First-principles data

formula & symmetry & case & method & remark & VBM depth below vacuum [eV] & experimental value \\
\hline
zinc-blende CdSe(110) & - & 6.5 Å thick & r2SCAN+rVV10 & - & 5.9 & CdSe (phase not stated): ionisation energy 6.62 eV (single crystal, (110) face, 1x1 surface) \\
Y2CBr2 & R-3m & sheet, 1 layer & r2SCAN+D3(BJ) & - & 5.9 & - \\
CsVSSe2 & P-1 & (100) surface, 10.9 Å film & SOGGA & - & 3.8 & - \\
tetragonal BiOBr & P4/nmm, No. 129 & atomically thin sheet, 2-layer & LDA & - & 7.2 & BiOBr (P4/nmm): ionisation energy 5.94 eV (as-prepared powder, UPS) \\
AgPdO2(100) & C2/m, No. 12 & 5.7 Å thick & WC & - & 4.1 & - \\
NaIO3 & Pnma & (100) surface, 6.4 Å film & PBEsol & - & 7.0 & - \\
PtZr2Si2(100) & P4/mbm, No. 127 & 6.3 Å thick & r2SCAN+SOC & - & 3.8 & - \\
Mg2C(111) & Fm-3m, No. 225 & 12.5 Å thick & WC & - & 3.0 & - \\
C3NH5Br & P-1 & sheet, 2 layers & rVV10 & - & 6.8 & - \\
FrInO2 & I-42d & (110) surface, 11.2 Å film & r2SCAN & - & 4.6 & - \\
GdVO4 & I41/amd & (100) surface, 3.6 Å film & PBEsol+SOC & - & 7.0 & - \\
ZnBeTe2 & - & (010) thin film, ~8 Å thick ({11-20} of the parent hexagonal lattice), outermost Te replaced by S & HSE06 & - & 6.1 & - \\
Li3BrI2(100) & Imm2, No. 44 & 10.9 Å thick & optB86b-vdW & - & 6.6 & - \\
ordered AlP0.2Sb0.8(11-20) & R3m, No. 160 & 8.5 Å thick & HSE06 & - & 5.4 & - \\
In4RbI5 & - & (100) thin film, roughly 11 Å in thickness, corresponding to a {310} face of the cubic parent & HSE06 & - & 4.9 & - \\
SrBiO3 & R-3 & (11-20) surface, 9.1 Å film & PBEsol & - & 5.3 & - \\
CdBeSe2(100) & Pmn2_1, No. 31 & 7.8 Å thick & r2SCAN & - & 6.2 & - \\
MgCd4O5 & I4/mmm & (110) surface, 9.3 Å film & LDA & - & 4.9 & - \\
GaSiO3(11-20) & P-31m, No. 162 & 7.0 Å thick & HSEsol & - & 8.2 & - \\
LaHCl2 & R3m, No. 160 & atomically thin sheet, 3-layer & rev-vdW-DF2 & doubtful & 7.7 & - \\
half-Heusler PdZrGe(110) & - & 4.3 Å thick & HISS & - & 4.4 & - \\
Pb5Se2Te3 & Immm & (100) surface, 8.9 Å film & HSE06 & doubtful: the cells may differ in a second way, such as a distortion that only some of them made, so their differences needn't come from the stated change & 4.9 & - \\
VBaF6(11-20) & R-3m, No. 166 & 3.7 Å thick & r2SCAN & - & 6.1 & - \\
RhTeBr & P3m1 & sheet, 3 layers & MGGAC & doubtful & 4.8 & - \\
KHSe3 & P-1 & (100) surface, 12.6 Å film & PBEsol+D3(BJ) & - & 4.6 & - \\
Mo3S2Se3Te & Cm, No. 8 & atomically thin sheet, 2-layer & HISS & doubtful & 4.7 & - \\
ordered Ge0.75Si0.25(110) & P2_1/m, No. 11 & hydrogen-terminated film, 10.1 Å thick & LDA & - & 4.7 & - \\
Ge3As2P & C2/m, No. 12 & atomically thin sheet, 1L & r2SCAN+rVV10 & - & 5.7 & - \\
low cristobalite (SiO2) & - & (001) surface, 8.8 Å thick & r2SCAN & - & 8.3 & SiO2 (amorphous): ionisation energy 9.4 eV \\
ordered AlP0.4As0.4Sb0.2(11-20) & R3m, No. 160 & 4.0 Å thick & HSE06 & - & 6.1 & - \\
Pb3Sn2S4Se & I4mm & (100) surface, 4.2 Å film & HISS+SOC & - & 5.4 & - \\
ordered MoSSe0.5Te0.5 & Pm, No. 6 & atomically thin sheet, 2-layer & rVV10 & doubtful & 4.6 & - \\